When CmAsTe (I4/mmm) is calculated with r2SCAN+rVV10, the modulus of rigidity (G) is 38 GPa and the elastic modulus is 97 GPa.

We ran r2SCAN+rVV10 on Li2TcI6 (P-31m) and found that its calculated density is 5.19 g/cc, its E_compound − E_competing phases is 91 meV atom⁻¹ and its atomization energy per atom is 2.72 eV per atom.

We ran PBE on GdCoSn (Pnma) and found that its E_form is -0.47 eV per atom.

When AgCd₂F₆ (C2/m) is calculated with r²SCAN, the atomic volume is 13.3 Å3/atom.

When Na₂BeSi (Cmcm) is calculated with r²SCAN, the calculated density is 1.66 g/cc, the E_compound − E_competing phases is 77 meV atom⁻¹, the atomization energy per atom is 2.61 eV per atom and the Fermi-level density of states is 0.03 per eV per atom.

We ran r2SCAN+rVV10 on Rb2Ba2Te3 (I213) and found that its calculated direct band gap is 2.48 eV.

We ran PBE on EuMg₂ (P6/mmm) and found that its modulus of rigidity (G) is 15 GPa and its elastic modulus is 38 GPa.

We ran evGW0 from PBE on BaCa(CO₃)₂ (P2₁/m) and found that its minimum direct band gap (evGW0) is 8.71 eV.

When CsNiO₂ (P1̄) is calculated with r2SCAN+U, the E_form is -1.18 eV per atom.

We ran PBE on DyNi₂Si₂ (I4/mmm) and found that its atomic volume is 15.0 Å3/atom.

We ran r²SCAN on PbGeF₆ (P1̄) and found that its E_form is -2.69 eV per atom.

When Be₆Nb₂VN₉ (P1) is calculated with r²SCAN, the E_form is -1.09 eV per atom.